Crystal  Space group  Case  Theory  Workfunction [eV]
TiCoNi2Al2 (010)  Cmmm, No. 65  thickness t = 12.4 Å  hybrid DFT (HSE06)  4.95
gamma-SrRh2As2 (101)  -  thickness t = 11.4 Å  DFT (PBEsol)  4.28
IrSnSe4  C2/m, No. 12  freestanding sheet, 1-layer  v2-sregTM  5.89
V4InGaC2 (11-20)  P-6m2, No. 187  thickness t = 7.4 Å  r²SCAN+rVV10  3.92